At the r²SCAN+rVV10 level, the (010) face of NbRu2NiAl2 (space group Amm2) (t_film = 6.3 Å) shows a surface energy σ of 2.50 J/m².
According to HISS, the (110) surface of IrCuO4 (space group I41md) (8.8 Å film) (remark: doubtful: it includes the strain energy of another functional's geometry) has a surface energy σ of 1.07 J/m².
According to MS-B86bl, the (110) surface of TiPd2In (space group Fm-3m) (9.0 Å film) (remark: doubtful: it includes the strain energy of another functional's geometry) has a surface energy σ of 1.36 J/m².
According to MACE-MPA-0 (machine-learned potential), the (0001) face of BaPb3 (space group R-3m) (t_film = 5.7 Å) has a surface energy σ of 0.25 J/m².